Compound & Space group & System & Theory & Result \\
\hline
ScTiP2 & P4/mmm, no. 123 & - & OFR2 & heat of formation -1.35 eV atom⁻¹ \\
tetragonal SrTiO3 & I4/mcm, no. 140 & -0.75% isotropic strain within the (110) plane & HSE06 & strain along the (110) plane normal 0.504 % \\
CoPt7 & Fm-3m, no. 225 & +1% isotropic strain within the (001) plane & MEAM (force field) & strain energy Es 2.028 meV/atom; direction-averaged in-plane stress σip (positive for tension) 2.147 GPa \\
ordered Mg0.25Zn0.75Se0.75Te0.25 & P3m1, no. 156 & - & PET-OMAD-S+D3(BJ) (machine-learned potential) & C44 14.74 GPa; isotropic Poisson ratio (VRH) 0.347; longitudinal acoustic velocity (polycrystalline average) 4.067 km/s; polycrystalline transverse sound velocity 1.971 km/s; elastic Debye temperature θD 229.0 K \\
La2AlO2 & I4/mmm & - & MACE-MPA-0 (machine-learned potential) & C11 117.4 GPa; C12 22.19 GPa; C13 33.99 GPa; C33 87.65 GPa; C44 -1.32 GPa \\
Ca4CdSn2 & R-3m, no. 166 & - & PET-OMat-S (machine-learned potential) & G_VRH 22.64 GPa; Young's modulus (Voigt–Reuss–Hill average) 54.99 GPa; C11 63.26 GPa; C12 18.31 GPa; C13 15.72 GPa; C33 63.02 GPa \\
CdPb3Se4 & I-42m, no. 121 & - & r2SCAN & calculated VBM–CBM gap 1.05 eV \\
LiScPb2O6 & P-31m, no. 162 & - & MACE-MPA-0 (machine-learned potential) & G_VRH 60.13 GPa; Young's modulus (Voigt–Reuss–Hill average) 155.2 GPa; C11 227.3 GPa; C12 105.0 GPa; C13 67.21 GPa; C33 189.8 GPa \\